With r2SCAN, we obtain for the Ge-doped (11-22)[1-100] symmetric tilt GB in hcp Ru (solute coverage of one atom per 0.95 nm²) (remark: this method missed its lab check) a ΔE_seg for the most stable segregation site, bulk Ru substitutional reference (negative = attractive) of -0.36 eV.